Calculated properties

With r2SCAN+rVV10, we obtain for Pnnm In4Te3(010) on Fm-3m PbSe(100) a work of separation (WoS) of 0.285 J m-2, a shortest interatomic distance across the interface of 3.22 Å and a dipole-induced potential shift at the interface of 0.335 eV.

Calculations on a film of B1 ErAs(100) on cubic CdTe(100) with r2SCAN+rVV10 (remark: this method failed a lab check: work of separation) yield a work of separation (WoS) of 0.592 J m-2.

With r2SCAN+rVV10, we obtain for a film of cubic ScPdSb(110) on cubic GaN(110) a work of separation (WoS) of 1.70 J m-2, a shortest interatomic distance across the interface of 2.07 Å and a dipole-induced potential shift at the interface of -0.465 eV.

Calculations on a film of orthorhombic Si2N2O(110) on α-GaF3(01-12) with r2SCAN+rVV10 yield a work of separation (WoS) of 1.86 J m-2, a shortest interatomic distance across the interface of 1.67 Å and a dipole-induced potential shift at the interface of -2.25 eV.